With HSE06//r²SCAN+rVV10, we obtain for the reaction HBr(g) → HBr(surface, split or whole) on initially bare MgO(100), after adsorbing 5.7 HBr per nm² (1.41 nm² cell) (remark: not checked against measurements; a rebuilt layer, which a real surface needn't reach) a mean differential reaction energy over the range from zero to this coverage of -1.13 eV and a ΔEr averaged over the coverage interval starting at 2.8 nm⁻² and ending at this coverage of -1.01 eV.
With r²SCAN+rVV10, we obtain for the reaction HF(g) → F(surface) + 1/2 H2(g) on initially bare NiSi(010) surface (Pnma, shortest axis b) at an adsorbed F coverage of 0.9 nm⁻² (1.13 nm² slab cell) (remark: not checked against measurements; a rebuilt layer, which a real surface needn't reach; the starting surface has a lower form) a mean differential reaction energy over the range from zero to this coverage of -1.90 eV.